DFT results

Within r²SCAN, Si: the Si(001) surface with 1 C, 1 O and 1 H added, structure a9891e is found to have a relative energy (starting structure = 0) of -1.28 eV.